DFT results

crystal & symmetry & system & theory & result \\
\hline
BiP3 & R3 & - & LDA & cell volume per atom 23 Å3/atom \\
lead germanide PbGe$_7$ & P-4m2 & - & r2SCAN+SOC & formation energy 0.1 eV per atom \\
CuInGeS$_4$ & I-4 & on the lattice of CuInSiS4 & LDA & computed smallest direct gap 1.290 eV \\
Ta8AlGaGe2 & P422 & -1.2% biaxial strain in the (001) plane & HISS+SOC & computed electronic band gap 0.0 eV \\